Simulation summary

DFT-r2SCAN predicts that Y,Ta-codoped polar orthorhombic HfO₂ (Pca2₁) with 6.25% Y and 6.25% Ta on the cation sites (clamped to the polar phase's (001) plane at -2% biaxial strain, in its own lowest orientation, one quasi-random Hf28Y2Ta2O64 cell) (remark: not checked against measurements) has a calculated E_gap (counting any defect levels) of 4.24 eV.
DFT-HSE06 predicts that Zr on Al's site next to interstitial H in α-Al2O3 (R-3c) (charge +1, spin 1/2, about C1 symmetry, nucleus: O with 4 Al at 1.88 to 2.00 Å and 1 H at 2.12 Å, 2.12 Å from the atom with the most spin) (remark: this charge is never the stable one) has a principal component of A(¹⁷O) with the smallest absolute value of -11.9 MHz, a principal component of A(¹⁷O) with the second-largest magnitude of -12.0 MHz, an oxygen-17 hyperfine interaction tensor eigenvalue farthest from zero of -30.5 MHz and a core-polarisation term of the isotropic ¹⁷O HFCC of 4.56 MHz.
LC-ωPBE predicts that an O vacancy near the interface of SiO₂ on both polar faces of 4H-SiC (3.5 Å into the amorphous SiO2 from interface 1, the Si face, (0001), of 4H-SiC against SiO2, total charge 0, reaction: Si-Si + a free H atom → Si• + H-Si, or a bridge of H) (remark: one path at one site in one model; the start is hardly a minimum; the reactants have a lower arrangement; not checked against measurements) has a forward reaction barrier of 0.01 eV.
RPBE ΔSCF on r2SCAN+rVV10 geometries gives a C atom (in C5HF6O2; bonded to 3 F and C; one of 2 alike) of reacted hexafluoroacetylacetone (enol) (split into C5HF6O2 (on Mo) and H (on O)) on Mo(110)-(2×1)-O (θ = 1/2, 3-fold hollow sites) (coverage 0.89 per nm²) (remark: not checked against measurements; other products may be lower) a core-level C 1s binding-energy shift (relative to C bonded to 3 F and C in gaseous Hhfac, a mean over 2 such atoms, after adding the adsorbate-free surface's work function) of -2.64 eV.
harmonic transition-state theory on rev-vdW-DF2 predicts that the reaction Ir(cyclo[CCH2CH2CHCHCH2CH2CH])(MeCp)* → Ir(MeCp)* + cyclo[CCH2CH2CHCHCH2CH2CH]* on Ir(111) precovered with 5.0 O per nm² (1.61 nm² cell) (remark: this method missed its lab check on clean surfaces' barriers; an adsorbate's ring lies on the surface, and has nearly left its metal; only an estimate, as no saddle converged) has a log10(kf/s⁻¹) at 200 °C of -8.6, a log10(kf/s⁻¹) at 300 °C of -4.7 and a log10(kf/s⁻¹) at 400 °C of -2.1.
DD-r2SCAN predicts that the boron-silicon pair (B_{Si}–Siᵢ) in diamond cubic silicon (Fd-3m, no. 227) (net spin 1 μB at charge 0 and 0 μB at charge -1) (remark: one charge is never the lowest (negative U); from an extrapolated curve; such barriers missed their lab check, and real ones can be far lower) has a classical hole capture barrier at charge -1 from the configuration coordinate diagram of 0.37 eV.
DFT-HSE06 predicts that the boron-nitrogen pair (B_{Si}–N_{O}) in sinoite (disilicon dinitride oxide) (charge 0, spin 1, about C1 symmetry, nucleus: N with 3 Si at 1.71 to 1.73 Å, 2.79 Å from the atom with the most spin) has a nitrogen-14 hyperfine interaction tensor eigenvalue closest to zero of 1.40 MHz, a nitrogen-14 hyperfine interaction tensor eigenvalue with the middle absolute value of 1.59 MHz, a largest-magnitude principal value of the ¹⁴N hyperfine tensor of 4.98 MHz and a core-polarization contribution to the ¹⁴N isotropic hyperfine coupling constant of -1.04 MHz.
harmonic transition-state theory on r2SCAN+rVV10//rev-vdW-DF2 predicts that the reaction Al(EtCp)Cl2* → Al(EtCp)Cl* + Cl* on Al/Ir-terminated IrAl(110) (remark: the same calculation in rev-vdW-DF2 missed its lab check on barriers; an adsorbate's ring lies on the surface, and has nearly left its metal) has a log10(kf/s⁻¹) at 200 °C of 8.2, a log10(kf/s⁻¹) at 300 °C of 9.0, a log10(kf/s⁻¹) at 400 °C of 9.6 and a log10 of the reverse rate coefficient in s⁻¹ per surface site at 300 °C, for unit coverages of the reacting species of 8.7.
HSE06 + transition-state theory with r2SCAN prefactors gives a-In-Si-Zn-O (In:Si:Zn = 3:1:2) containing an H_i defect (145-atom sample no. 3) (remark: a learned potential made the glass; the activation energy is too high, to judge by measurements on In-Ga-Zn oxides) an activation energy of the defect's diffusivity at charge +1, 100 to 400 °C of 1.13 eV and a log10 of the diffusion pre-exponential factor D0 in cm²/s, charge state +1, 100 to 400 °C of -1.8.
HSE06 ΔSCF gives an O atom (bonded to 4 Hf at 2.11 to 2.33 Å; 1.9 Å into the amorphous HfO2 from the SiO2/HfO2 interface nearest the channel's upper face) in a stack of HfO₂/SiO₂ on strained Si₀.₅Ge₀.₅(001) with the in-plane lattice constant of Si (remark: atoms' shifts narrowly missed their lab check; one small model of the interface; the alloy is an ordered stand-in; includes this model's interface dipole) an O 1s CLS (ref. mean BE inside a-SiO₂ on the upper channel surface) of -1.19 eV.
DFT-r2SCAN gives interstitial Na in alpha-NbO2 (I41/a) a dNN(Na–O) at q = +1 of 2.03 angstrom.
DD-r2SCAN gives ruthenium on the cadmium site (Ru_{Cd}) in zinc-blende cadmium telluride (F-43m, no. 216) (net spin 0 μB at charge +2 and 1 μB at charge +1) (remark: such values missed their lab check) a classical (Franck-Condon) emission energy for radiative electron capture at charge +2 of 1.21 eV, a Franck-Condon photoionization energy for electron release from charge +1 of 1.78 eV and an E_opt (vertical), hole photoionization to the valence band from charge +2 of 0.59 eV.
G0W0@ωB97X-D3(BJ)//ωB97X-D3(BJ) gives gaseous InEt2(hmds) (name: (bis(trimethylsilyl)amido)diethylindium (INCA-1)) an IE of occupied level 1, numbered from the top with degenerate levels merged of 8.2 eV.
DFT-HSE06 gives calcium on the tin site (Ca_{Sn}) in rutile tin dioxide (charge +1, spin 3/2, about Cs symmetry, nucleus: O with 3 Sn at 2.04 to 2.12 Å, 2.8 Å from the atom with the most spin, mean of 2 alike) (remark: the ground state is unsure) a principal component of A(¹⁷O) with the smallest absolute value of 1.66 MHz, a principal component of A(¹⁷O) with the second-largest magnitude of -2.78 MHz, an oxygen-17 hyperfine interaction tensor eigenvalue farthest from zero of -3.70 MHz and a core-polarisation term of the isotropic ¹⁷O HFCC of 2.54 MHz.
r2SCAN+rVV10 on rescaled rev-vdW-DF2 geometries predicts that an adatom of chlorine on the (10-11)-oriented ruthenium surface (1.5 Cl atoms/nm², most stable site) (remark: the same calculation in rev-vdW-DF2 missed its lab check on pure metals) has an adsorption energy of Cl referenced to gaseous HCl minus ½ H₂, negative if exothermic of -1.99 eV.
ωB97M-V//ωB97X-D3(BJ) predicts that the homogeneous gas reaction in which In(C₂H₅)F₂ and Zn(C₂H₅)₂ swap ligands to yield In(C₂H₅)₂F and Zn(C₂H₅)F (remark: not checked against measurements) has an enthalpy change from reactants to products at 298 K of -33.8 kJ mol⁻¹, a Gibbs free energy of the products relative to the reactants at 100 °C and 1 bar of -32.0 kJ mol⁻¹, a Gibbs free energy of the products relative to the reactants at 200 °C and 1 bar of -31.6 kJ mol⁻¹, a Gibbs free energy of the products relative to the reactants at 300 °C and 1 bar of -31.2 kJ mol⁻¹ and a Gibbs free energy of the products relative to the reactants at 400 °C and 1 bar of -30.9 kJ mol⁻¹.
DFT-r2SCAN gives an O atom (bonded to 4 In; 2.95 Å from the defect) at an O vacancy holding two H (charge 0; as two H on metals; the missing O was bonded to 3 In; nearest metals In at 1.8 Å, In at 2.2 Å, In at 2.3 Å, In at 3.1 Å and In at 3.3 Å) in In-Zn-O in the amorphous phase (In:Zn at. ratio 5:1) (remark: such values missed their lab check; a learned potential made the glass; includes a lasting rearrangement of the glass) a ¹⁷O C_Q of 1.90 MHz and a ηQ of 0.41.
HISS predicts that the barium-fluorine pair (Ba_{Hf}–F_{O}) in m-hafnium oxide (on the O site with 3 Hf neighbours at a mean 2.08 Å, net spin 1 μB at charge +2 and 0 μB at charge +1) (remark: such values missed their lab check) has a classical (Franck-Condon) emission energy for radiative electron capture at charge +2 of 3.96 eV.
DFT-r2SCAN predicts that an In atom (bonded to 6 O; 3.77 Å from the defect) at an O vacancy (charge 0; the missing O was bonded to 2 In and 1 Ga; nearest metals Ga at 1.6 Å, In at 2.0 Å, In at 2.6 Å, In at 3.1 Å and In at 3.4 Å) in In-Ga-O in the amorphous phase (In:Ga at. ratio 2:1) (remark: such values missed their lab check, which had only other elements; a learned potential made the glass) has a C_Q (e²qQ/h) of ¹¹⁵In of 216 MHz and a ηQ of 0.78.
HSE06 on r2SCAN geometries predicts that an O atom (bonded to 2 In and 2 Ga; 3.67 Å from the defect) at interstitial H (charge -1; as H on metal; nearest metals In at 1.8 Å, In at 2.1 Å, In at 2.3 Å, In at 2.8 Å and In at 3.5 Å) in In-Ga-O in the amorphous phase (In:Ga at. ratio 3:1) (remark: such values missed their lab check; a learned potential made the glass; usually not the lowest form at this charge) has a ¹⁷O C_Q of 2.99 MHz.
transition-state theory with Eckart tunneling on r2SCAN-D4//ωB97X-D3(BJ) gives the gas-phase protolysis MoHCp(CO)3 + HCOOH → MoH(HCOO)(CO)3 + CpH (remark: the same calculation in ωB97M-V missed its lab check on rates) a log10 rate constant (cm3 molecule-1 s-1, 100 °C, high-P limit) of -34.2, a log10 rate constant (cm3 molecule-1 s-1, 200 °C, high-P limit) of -30.2, a log10 rate constant (cm3 molecule-1 s-1, 300 °C, high-P limit) of -27.5 and a log10 rate constant (cm3 molecule-1 s-1, 400 °C, high-P limit) of -25.5.
HISS predicts that a C dangling bond (backed by three Si) with added NH2 near the interface of Al2O3 on 4H-SiC(0001) (1.1 Å into the 4H-SiC from interface 2, the C face, (000-1), of 4H-SiC against Al2O3) (remark: one site in one model; the site was built around H, so may be tight; a lower structure may be missing; the passivant also bonds to other atoms; its depth differs with its charge; not checked against measurements) has a passivation reaction energy (negative if exothermic) exchanging atoms with N2 molecules and H2 molecules (Fermi level at mid-gap of 4H-SiC) of -0.73 eV and a passivation ΔE (exothermic negative) for reaction with NH₃ giving off 1/2 H₂, Fermi level at gap center of 4H-SiC of 0.50 eV.
HSE06 on r2SCAN geometries gives an O atom (bonded to 2 In and 2 Ga; 3.18 Å from the defect) at an O vacancy holding one H (charge +1; as H on metal; the missing O was bonded to 2 Ga and 1 Zn; nearest metals Ga at 1.8 Å, Ga at 1.9 Å, Zn at 2.2 Å, Ga at 2.9 Å and Zn at 3.4 Å) in amorphous In-Ga-Zn oxide (In:Ga:Zn = 1:3:2) (remark: such values missed their lab check; a learned potential made the glass) a ¹⁷O C_Q of -3.53 MHz.
r2SCAN+rVV10 predicts that the P21/c monoclinic phase of Hf₀.₇₅Zr₀.₂₅O₂ with Mg dopants at 6.25% of cation sites and charge-neutralizing O vacancies at 3.12% of sites (stress-free, one quasi-random Hf23Zr7Mg2O62 cell) has an effective CN of O of 3.4 and a mean interatomic distance from O to its bonded neighbors of 2.123 angstrom.